{"formula": "Li₇Hg₂(101̄2) slab", "sg": "P3̄m1, trigonal", "xc": "r2SCAN", "ΔE_ads of undissociated H₂O at the r²SCAN level [eV]": -0.74}
{"formula": "TaNb₈(110) slab", "sg": "I4/mmm, tetragonal", "xc": "r2SCAN", "ΔE_ads of undissociated H₂O at the r²SCAN level [eV]": -0.67}